According to G0W0@r2SCAN, the magnesium platinum oxide MgPtO₃ (R3c, no. 161) has a computed Eg,dir − Eg (G0W0, no excitonic effects) of 0.02 eV.

At the G0W0@r2SCAN level, lanthanum oxytelluride (La₂O₂Te) (I4/mmm, no. 139) shows a computed Eg,dir − Eg (G0W0, no excitonic effects) of 0.60 eV.

At the G0W0@r2SCAN level, the silver magnesium indium selenide AgMg₂InSe₄ (Pmn2₁, no. 31) shows a computed Eg,dir − Eg (G0W0, no excitonic effects) of 0.00 eV.

At the G0W0@r2SCAN level, monoclinic strontium metaniobate shows a computed Eg,dir − Eg (G0W0, no excitonic effects) of 0.00 eV.

At the G0W0@r2SCAN level, BaSi2O5 (Pnma) shows a computed Eg,dir − Eg (G0W0, no excitonic effects) of 0.17 eV.

According to G0W0@r2SCAN, the barium strontium oxide Ba₃Sr₄O₇ (R3̄m, no. 166) has a computed Eg,dir − Eg (G0W0, no excitonic effects) of 0.00 eV.

At the G0W0@r2SCAN level, the hafnium tin oxide HfSnO₄ (P2/c, no. 13) shows a computed Eg,dir − Eg (G0W0, no excitonic effects) of 0.06 eV.

At the G0W0@r2SCAN level, the barium scandium telluride BaSc₂Te₄ (Pnma, no. 62) shows a computed Eg,dir − Eg (G0W0, no excitonic effects) of 0.00 eV.

According to G0W0@r2SCAN, Ca₅Ge₃O₁₁ (P1̄, no. 2) has a computed Eg,dir − Eg (G0W0, no excitonic effects) of 0.00 eV.

According to G0W0@r2SCAN, rocksalt barium oxide (Fm3̄m, no. 225) has a computed Eg,dir − Eg (G0W0, no excitonic effects) of 0.00 eV.

According to G0W0@r2SCAN, palladium thiophosphate (Pd₃P₂S₈) (P3̄m1, no. 164) has a computed Eg,dir − Eg (G0W0, no excitonic effects) of 0.10 eV.

According to G0W0@r2SCAN, the indium tin sulfide In₁₀SnS₁₄ (Pm, no. 6) has a computed Eg,dir − Eg (G0W0, no excitonic effects) of 0.22 eV.